DFT results

[PBEsol] HgCaO₂ [R3̄m]: long-wavelength refractive index (mean over directions) = 2.068, birefringence (extraordinary less ordinary index) = 0.319
[PBEsol] YGaN₂ [P4̄m2]: long-wavelength refractive index (mean over directions) = 2.680
[PBEsol] PtHfSi [F4̄3m]: long-wavelength refractive index (mean over directions) = 3.913, birefringence (extraordinary less ordinary index) = 0.000
[PBEsol] half-Heusler PtHfGe: long-wavelength refractive index (mean over directions) = 4.105, birefringence (extraordinary less ordinary index) = 0.000
[PBEsol] Al₂ScN₃ [I4̄m2]: long-wavelength refractive index (mean over directions) = 2.359, birefringence (extraordinary less ordinary index) = 0.033
[PBEsol] ordered Mg₀.₅Zn₀.₅Se [P6₃mc]: long-wavelength refractive index (mean over directions) = 2.447
[PBEsol] ordered AlP₀.₇₅As₀.₂₅ [R3m]: long-wavelength refractive index (mean over directions) = 2.934, birefringence (extraordinary less ordinary index) = -0.001
[PBEsol] ordered Sc₀.₅In₀.₅N [P4̄m2]: long-wavelength refractive index (mean over directions) = 2.621
[PBEsol] PdCs₂C₂ [P3̄m1]: long-wavelength refractive index (mean over directions) = 2.337
[PBEsol] GaAlScN₃ [P3m1]: long-wavelength refractive index (mean over directions) = 2.831
[PBEsol] ordered Sc₀.₂₅Ga₀.₂₅Al₀.₅N [I4̄]: long-wavelength refractive index (mean over directions) = 2.388, birefringence (extraordinary less ordinary index) = -0.017
[PBEsol] ZnCdMgS₃ [P3m1]: long-wavelength refractive index (mean over directions) = 2.326
[PBEsol] Al₂InP₂As [I4̄m2]: long-wavelength refractive index (mean over directions) = 3.094
[PBEsol] NaCl-type SrS, biaxial ε_∥ = +3%, (111) plane: long-wavelength refractive index (mean over directions) = 2.188, birefringence (extraordinary less ordinary index) = -0.018; vs measured: unstrained SrS (Fm-3m): refractive index = 2.107 (at 589 nm, 298 K)
[PBEsol] half-Heusler NiTiGe [F4̄3m]: long-wavelength refractive index (mean over directions) = 4.657, birefringence (extraordinary less ordinary index) = 0.000
[PBEsol] Mg₃P₂ [P3̄m1]: long-wavelength refractive index (mean over directions) = 3.050
[PBEsol] α-BeSO₄: long-wavelength refractive index (mean over directions) = 1.554, birefringence (extraordinary less ordinary index) = 0.008